Computed values

The (101̄0) surface plane of hexagonal Sc₃Pd₂Zn₃ (P6̄2m, no. 189) (17.9 Å film) was studied in r2SCAN+D3(BJ), where its WF equals 3.38 eV.
The (100) surface plane of tetragonal SrCuCrAs₂ (I4̄m2, no. 119) (8.0 Å film) was studied in r2SCAN, where its WF equals 4.09 eV.
Within HSE06, the (100) surface plane of monoclinic Fe₄Pt₃Pd₂ (C2/m, no. 12) (8.0 Å film) is found to have a WF of 4.44 eV.
The (100) surface of Ag3Sn (Imm2) (4.7 Å film) was studied in HSE06 (remark: doubtful), where its WF equals 4.27 eV.
Within r2SCAN+D3(BJ), the (100) surface plane of tetragonal YCuBi₂ (P4/nmm, no. 129) (9.0 Å film) is found to have a WF of 3.94 eV.
The (001) surface plane of monoclinic Ni₃Si₄ (C2/m, no. 12) (9.0 Å film) was studied in MS-PBEl, where its WF equals 4.31 eV.
The (110) surface plane of tetragonal Ti₄CuZn (P4/mmm, no. 123) (6.2 Å film) was studied in r2SCAN, where its WF equals 4.10 eV.
The (112̄0) surface plane of rhombohedral CaYTeSe (R3m, no. 160) (6.3 Å film) was studied in MVS, where its WF equals 2.54 eV.
Within r2SCAN, a thin film exposing the (101̄1) face of Co₂PtNi₂ (about 9 Å thick (on the ordered crystal's own axes), with Pd for the outermost Co) is found to have a WF of 4.85 eV.
A (0001) film of EuHg3 (about 8 Å thick, with Y for the outermost Eu) was studied in HSE06 (remark: doubtful: this k-mesh is coarse for a metal), where its WF equals 4.12 eV.
Within PBEsol, the (100) surface of W3Mo (I4/mmm) (6.7 Å film) is found to have a WF of 4.86 eV.
The (110) surface of ScHfZn2 (P4/mmm) (4.6 Å film) was studied in HSE06, where its WF equals 3.69 eV.
Within LDA, the (101̄0) surface plane of hexagonal Y₃IrPd₂Al₃ (P6̄2m, no. 189) (18.1 Å film) is found to have a WF of 2.74 eV.
The (101̄0) surface plane of trigonal MnCo (P3̄m1, no. 164) (4.2 Å film) was studied in PBEsol (remark: doubtful), where its WF equals 4.73 eV.
Within TM, the (100) surface plane of tetragonal Mg₃Ge₂ (P4₃2₁2, no. 96) (5.3 Å film) is found to have a WF of 3.84 eV.
Within PBEsol, the (110) surface plane of cubic Mn₂CoZn (F4̄3m, no. 216) (6.0 Å film) (remark: doubtful) is found to have a WF of 4.81 eV.
The (110) surface plane of cubic MgYCu₂ (Fm3̄m, no. 225) (4.6 Å film) was studied in HSE06, where its WF equals 3.00 eV.
A thin film exposing the (101) face of RuIrCu (about 10 Å thick, with Ag for the outermost Cu) was studied in vdW-DF-C09, where its WF equals 4.57 eV.
Within HSE12, the (10-11) surface of hexagonal ZrO (P-62m) (7.8 Å film) is found to have a WF of 3.10 eV.
Within BLYP, the (110) surface plane of cubic LiScIrSb (F4̄3m, no. 216) (11.3 Å film) is found to have a WF of 2.32 eV.
The (110) surface plane of tetragonal AuAg₅ (P4/mmm, no. 123) (4.1 Å film) was studied in HSE06, where its WF equals 4.46 eV.
Within vdW-DF-C09, the (110) surface plane of cubic Y₂ZnAl (Fm3̄m, no. 225) (7.5 Å film) is found to have a WF of 3.20 eV.
The (110) surface plane of cubic HfIrCoIn (F4̄3m, no. 216) (4.5 Å film) was studied in r2SCAN (remark: doubtful), where its WF equals 4.05 eV.
Within PBEsol, the (111) surface of VCr (Fd-3m) (6.6 Å film) is found to have a WF of 4.27 eV.
Within HSE06, the (110) surface plane of tetragonal RhNi₄ (I4/m, no. 87) (11.9 Å film) (remark: doubtful: the cells may be in different spin or electronic states, so their differences needn't come from the stated change) is found to have a WF of 4.11 eV.
Within TASK, the (100) surface plane of monoclinic Mg₃Pt₇ (C2/m, no. 12) (6.9 Å film) is found to have a WF of 3.59 eV.
Measurements on Sr (fcc, Fm-3m) find a work function of 2.59 eV. The (111) surface plane of cubic strontium (Im3̄m, no. 229) (5.4 Å film) was studied in PBEsol+D3(BJ), where its WF equals 2.31 eV.
Within r2SCAN+D3(BJ), a sheet of Ag2BrCl3 (Pm) (5 layers) (remark: doubtful) is found to have a WF of 7.02 eV.
Within rev-vdW-DF2, the (100) surface plane of tetragonal CaAu₂GaAl (P4/nmm, no. 129) (4.3 Å film) is found to have a WF of 4.02 eV.
The (101̄0) surface plane of trigonal Nb₄V₂C₃ (P31m, no. 157) (9.1 Å film) was studied in HISS, where its WF equals 3.26 eV.
Within PBEsol, the (110) surface plane of tetragonal Sr₃Au₂Sn (P4/mmm, no. 123) (5.4 Å film) is found to have a WF of 2.45 eV.
A (100) film of Pd2Zn5 (about 13 Å thick) was studied in HSE06, where its WF equals 4.30 eV.